{"formula": "an O vacancy with added N near the interface of amorphous HfO2 on amorphous SiO2", "case": "5.5 Å into the amorphous HfO2 from interface 1", "xc": "HSE06 hybrid DFT", "remark": "one site in one model; this method missed its lab check", "(0/-1) charge transition level above the VBM of amorphous HfO2 [eV]": 2.37}